{"compound": "bare Cu(111) versus amorphous SiO2 with 4.1 OH per nm²", "system": "initial uptake of (cyclopentadienyl)tris(dimethylamido)hafnium after the inhibitor trimethoxy(phenyl)silane (100 Pa; a layer with a one-molecule gap in each cell wherever it stays), precursor at 10 Pa", "method": "transition-state theory on optB88-vdW//r2SCAN+rVV10 (no better than guessing on published processes)", "remark": "r2SCAN+rVV10 missed its lab check on sticking probabilities; first steps on ideal surfaces, not a film's selectivity; one patch of a glass that a learned potential made; the slab has a lower form; this approach missed its lab check on selectivity; uptake on Cu(111) may be too high", "log10[uptake rate on Cu(111) / uptake rate on SiO2] at 150 °C": -0.1, "log10[uptake rate on Cu(111) / uptake rate on SiO2] at 250 °C": -0.8, "log10[uptake rate on Cu(111) / uptake rate on SiO2] at 350 °C": -1.6}